crystal, symmetry, theory, result
Ra₈Ga₈O₁₉, "C2/m, #12", r2SCAN meta-GGA, magnetization M 0.00 μB/atom
CdMoN2, P63/mmc, r2SCAN meta-GGA, bulk elastic modulus 226 GPa